Computed values

| crystal | space group | case | functional | remark | result |
|---|---|---|---|---|---|
| InGa3Al2P6 | C222, No. 21 | - | r2SCAN | - | calculated widest gap near the Fermi level 1.881 eV; calculated gap between filled and empty levels 1.881 eV |
| ZrIr2Co | C2/m, No. 12 | - | r2SCAN+rVV10 | doubtful: a missing or small moment may come from starting with too little spin, or none | density of states within about 0.4 eV of the Fermi level 0.862 states/eV per atom |
| HfPdGa2 | Pnma, No. 62 | (1 0 0) facet, 16.3 Å film | r2SCAN+SOC | doubtful: it includes the strain energy of another functional's geometry | surface energy 1.9 J/m² |
| Hg2ZnSe3 | P3m1 | (11-20) surface, 8.4 Å film | PBEsol | - | ionization energy 5.4 eV |
| Pt4S2Se3Te3 | Cm, No. 8 | 2D sheet, 2 layers | r2SCAN+D3(BJ) | doubtful | work function 4.2 eV |
| YCuSe2 | P2/m, No. 10 | - | WC | - | hole mass (harmonic mean over directions) 0.339 m_e |
| Mg3Ga2GeO8 | Cm, No. 8 | neutral gallium vacancy defect (Vac_Ga) (site 1 of 2), 28-atom cell, from the pure elements | r2SCAN | - | formation energy 9.2 eV |
| Ti2NbRu3 | - | slab model of the (110) surface, about 9 Å thick ({110} on the underlying cubic axes), with Al for the outermost Ru | HSE06 | - | work function 4.5 eV |
| PtCu6Zn | P4/mmm | neutral Pt-on-Cu antisite (site 1 of 2), 32-atom cell | r2SCAN | - | density of states within about 0.4 eV of the Fermi level 0.288 states/eV per atom |
| ordered TiCl1.5Br1.5 | P-62m, No. 189 | - | r2SCAN+D3(BJ) | - | lattice constant a 6.424 Å; lattice constant c 5.829 Å |
| PoBiBr | P3m1 | sheet, 2 layers | MS2 | - | electron effective mass 0.21 electron masses |
| NbNi3 | R-3m, No. 166 | (0001) facet, 6.4 Å film | r2SCAN+rVV10 | - | surface energy 2.6 J/m² |
| RbTlZn2Sb2 | P-3m1, No. 164 | - | PBEsol | - | shear modulus (Hill average) 17.35 GPa; Young's modulus (Hill average) 43.78 GPa; elastic constant C11 79.04 GPa; elastic constant C12 32.47 GPa; elastic constant C13 15.67 GPa |
| TlInSc2O4 | Cm, No. 8 | - | HSE06 | - | volume 18 Å³ per atom |
| Fe2Ni5 | C2/c, No. 15 | - | PBEsol+DMFT | - | largest lasting moment of a d shell in the paramagnet 2.384 μB; largest instantaneous moment of a d shell 2.671 μB |
| TiV2Ru | F-43m | (110) surface, 10.6 Å film | LDA | - | density of states within about 0.2 eV of the Fermi level 1.199 states/eV per atom |